DFT results

Formula & Symmetry & System & Functional & Remark & Result & experimental value \\
\hline
tetragonal Bi4Ca2FeMo & No. 115 & at 6 gigapascals & PBE & - & change in cell volume -9.752 % & - \\
SnSiO4 & Cmmm & -1% biaxial strain in the (001) plane & PBE+D3(BJ) & - & mean atomic volume 10.0 Å3/atom & - \\
monoclinic Mg3S4Zn & No. 12 & (010) plane strained biaxially by +2.4%, remaining dimensions unchanged & LAK & - & calculated energy band gap 2.34 eV & - \\
tetragonal Ba2BiO6Ta & No. 123 & at 8 gigapascals & CHGNet 0.3.0 (machine-learned potential) & - & mean atomic volume 15.4 Å3/atom & - \\
Zn4TeSe2S & P-42m & - & Stillinger-Weber (force field) & without LO-TO splitting & top zone-centre optical mode 412 1/cm & - \\
Hg2SSe & P3m1 & +2.4% biaxial strain in the (0001) plane, other dimensions held & B3PW91 & - & calculated energy band gap 0.00 eV & - \\
Ba3SrO4 & Pm-3m & +4.5% uniaxial strain along [001] & PBE & - & orientationally averaged effective hole mass (harmonic average) 0.955 m₀; uniaxial stress σ (positive in tension) 3.391 GPa & - \\
monoclinic GeN2OSi & No. 8 & under uniaxial strain of +2.4% in the [001] direction, other dimensions fixed & HSE06@PBE & - & calculated energy band gap 4.94 eV & - \\
Pb4SnS3Te2 & I4mm & +3% biaxial strain in the (001) plane & LDA & - & energy relative to the unstrained structure 19.57 meV atom⁻¹; average in-plane stress (tensile positive) 3.568 GPa & - \\
cubic EuHfKNbO6 & No. 216 & - & PBE+U & doubtful & orientationally averaged effective hole mass (harmonic average) 2.697 m₀ & - \\
orthorhombic Al3As2P & No. 44 & +1% uniaxial deformation along [010] & PET-OMAD-S (machine-learned potential) & - & energy relative to the unstrained structure 0.680 meV atom⁻¹; uniaxial stress σ (positive in tension) 0.986 GPa & - \\
tetragonal AlSb2Ti & No. 115 & - & PBE & - & electronic DOS in a window of about ±0.2 eV centered on the Fermi energy 0.931 states/eV per atom; average band velocity magnitude at E_F 1.589 10⁵ m/s; spin polarisation near the Fermi level 91.68 %; max. atomic spin moment m_s 0.803 μ_B; ħω_p (directional average) 1.687 eV; intraband plasma frequency ω_p (E ∥ ab) 1.801 eV & - \\
tetragonal Al8Cr4Lu & No. 139 & - & PBE & - & E_f -0.21 eV per atom & - \\
beta-indium monoselenide & - & -4.5% equibiaxial strain in (0001) & r²SCAN+D3(BJ)-ATM & - & m_e* 0.15 m₀ & unstrained InSe (phase not stated): electron mass 0.143 m_e \\
rhombohedral HfNbO4 & No. 166 & - & r2SCAN & - & electronic DOS in a window of about ±0.4 eV centered on the Fermi energy 0.235 states/eV per atom & - \\
cubic HfO2 & Fm-3m & - & GW (G₀W₀@PBE) & - & calculated energy band gap 5.10 eV & HfO2 (phase not stated): band gap 6.0 eV (gate dielectric) \\